DFT results

Q: What does r2SCAN with HSE06 band edges give for an AuPb₃/GaAs(100) Schottky contact (remark: this method failed its lab check)?
A: The n-type SBH is 0.87 eV and the p-type SBH is 0.36 eV.